Compound	Symmetry	Case	Method	Remark	Surface formation energy [J m-2]
PdCoGe2Si2(11-20)	R3m	t_film = 7.9 Å	HSEsol	doubtful: it includes the strain energy of another functional's geometry	1.40
niobium silicide (Nb2Si)	I4/mcm	(101)-oriented surface, t_film = 5.9 Å	LDA	doubtful: it includes the strain energy of another functional's geometry	2.70
intermetallic MgPd3Cu2(10-10)	P-3m1	t_film = 14.7 Å	LDA	doubtful: it includes the strain energy of another functional's geometry	2.18
rock-salt TmAs	Fm-3m	(110) surface, 6.1 Å film	LDA	doubtful: it includes the strain energy of another functional's geometry	1.35
TiSbTe(001)	Immm	t_film = 12.9 Å	r2SCAN+SOC	doubtful: it includes the strain energy of another functional's geometry	1.38
zirconium cobalt silicide (ZrCoSi)	Pnma	(001)-oriented surface, t_film = 14.1 Å	LDA	doubtful: it includes the strain energy of another functional's geometry	2.87
intermetallic Ru3Co2Ni2(0001)	R-3m	t_film = 14.3 Å	MACE-MPA-0 (machine-learned potential)	-	2.38
ruthenium nitride (RuN2)	Pnnm	(001)-oriented surface, t_film = 4.0 Å	r²SCAN	-	1.78
Cr2TeO6	P42/mnm	(001) surface, 4.6 Å film	HSE06	-	2.04
rock-salt YSb(001)	Fm-3m	t_film = 9.2 Å	r²SCAN	-	0.61
intermetallic TaFePt2(100)	I4/mmm	t_film = 7.7 Å	MACE-MPA-0 (machine-learned potential)	-	2.29
intermetallic Mg2Ni3In(11-20)	P63/mmc	t_film = 7.6 Å	HSE12s	doubtful: it includes the strain energy of another functional's geometry	1.22